Simulation summary

Al5N2As3 in R3m
functional: DFT-PBEsol
ΔHf: -0.45 eV atom⁻¹

SiGe in P3m1
functional: PET-OMat-S (machine-learned potential)
VRH shear modulus G: 53.12 GPa
aggregate Young's modulus Y (VRH): 128.1 GPa
C11: 147.8 GPa
C12: 42.46 GPa
C13: 27.55 GPa
C33: 163.6 GPa